Simulation summary

Calculations on Bi2AuO2I3 (Cmme, orthorhombic) with r2SCAN+rVV10 yield a mass per unit volume of 8.17 g/cm³, an E_hull (compound itself excluded from the hull) of 10 meV atom⁻¹ and a crystal binding energy relative to isolated atoms of 3.19 eV per atom.
Calculations on Fe2MnGa (Fm-3m, cubic) with PBE yield a mass per unit volume of 8.54 g/cm³, an E_hull (compound itself excluded from the hull) of 43 meV atom⁻¹, a crystal binding energy relative to isolated atoms of 4.16 eV per atom and a DOS at the Fermi level of 0.22 per eV per atom.
With r2SCAN+U, we obtain for Na2MgNiF6 (Pc, monoclinic) a mass per unit volume of 3.51 g/cm³ and an E_hull (compound itself excluded from the hull) of 14 meV atom⁻¹.
Calculations on Cd3BeS4 (Cmcm) with r2SCAN+rVV10 yield a mass per unit volume of 4.32 g/cm³, an E_hull (compound itself excluded from the hull) of 71 meV atom⁻¹ and a crystal binding energy relative to isolated atoms of 3.35 eV per atom.
Calculations on LaNi4Sb12 (Im-3) with r2SCAN yield a mass per unit volume of 7.63 g/cm³, an E_hull (compound itself excluded from the hull) of 81 meV atom⁻¹, a crystal binding energy relative to isolated atoms of 3.36 eV per atom and a DOS at the Fermi level of 0.67 per eV per atom.
With r2SCAN, we obtain for RbAuTe (Pmma, orthorhombic) a mass per unit volume of 5.76 g/cm³, an E_hull (compound itself excluded from the hull) of 12 meV atom⁻¹ and a crystal binding energy relative to isolated atoms of 2.92 eV per atom.
With r2SCAN+U, we obtain for MgVMoO4 (C222_1, orthorhombic) a mass per unit volume of 4.91 g/cm³ and an E_hull (compound itself excluded from the hull) of 3 meV atom⁻¹.
Calculations on Mn3Fe2Ga2 (I4/mmm) with r2SCAN yield a mass per unit volume of 7.39 g/cm³, a crystal binding energy relative to isolated atoms of 3.60 eV per atom and a DOS at the Fermi level of 0.441 per eV per atom.
Calculations on NiMn2VO6 (R3) with r2SCAN+rVV10 yield a mass per unit volume of 5.41 g/cm³ and a crystal binding energy relative to isolated atoms of 5.49 eV per atom.
Calculations on CoMnS2 (R3m, rhombohedral) with r2SCAN yield a mass per unit volume of 3.77 g/cm³, an E_hull (compound itself excluded from the hull) of 37 meV atom⁻¹ and a crystal binding energy relative to isolated atoms of 4.24 eV per atom.
Calculations on Na2RuSbO6 (R-3, rhombohedral) with r2SCAN yield a mass per unit volume of 4.81 g/cm³, an E_hull (compound itself excluded from the hull) of 1 meV atom⁻¹ and a crystal binding energy relative to isolated atoms of 4.39 eV per atom.
With r2SCAN, we obtain for RbSc2SbS5 (Fmmm, orthorhombic) a mass per unit volume of 3.41 g/cm³, an E_hull (compound itself excluded from the hull) of 51 meV atom⁻¹ and a crystal binding energy relative to isolated atoms of 4.47 eV per atom.